Compound & Symmetry & Case & Method & Remark & Result \\
\hline
Ba2FeNbO6 & P4/mmm & Ti substituting for Nb, 1 in 4 & GGA-PBEsol & not the ground state & DOS near E$_{F}$ (about ±0.4 eV) 0.236 states/eV per atom; spin polarization near E$_{F}$ -33.21 %; M$_{tot}$ per cell 14.94 Bohr magnetons; largest atomic spin magnetic moment 3.113 Bohr magnetons \\
ScNiSi$_{3}$ & Cmmm, No. 65 & neutral Sc$_\text{i}$, 50-atom cell, from the pure elements & PET-MAD-S 1.6 (machine-learned potential) & - & formation energy E$_{f}$ 1.00 eV \\
Ti$_{2}$NbPd & P4/mmm, No. 123 & - & r²SCAN & - & formation enthalpy -0.34 eV per atom \\
Rb$_{2}$LiTiCl$_{6}$ (10$\bar{1}$0) & P$\bar{3}$m1, No. 164 & 12.1 Å film & HSE12s & doubtful: the cells may differ in a second way, such as a distortion that only some of them made, so their differences needn't come from the stated change & computed band gap 3.45 eV \\
Ga$_{6}$P$_{5}$Sb & P3m1, No. 156 & neutral v$_\text{Ga}$ (site 5 of 6), 48-atom cell & r²SCAN+rVV10 & doubtful: the moment doesn't fit the electron count, so bands are partly filled on this k-mesh & M$_{tot}$ per cell 0.556 Bohr magnetons; largest atomic spin magnetic moment 0.048 Bohr magnetons \\
MgMn2F6 & R-3 & - & GGA-PBEsol & - & cell volume per atom 15.2 A^3/atom \\
CdHg$_{3}$Zn$_{2}$S$_{6}$ & P3m1, No. 156 & - & r²SCAN & - & formation enthalpy -0.55 eV per atom \\
ScPd$_{5}$As & P4/mmm, No. 123 & Al$_\text{As}$, 1 in 4 & optB88-vdW & - & DOS near E$_{F}$ (about ±0.4 eV) 0.217 states/eV per atom \\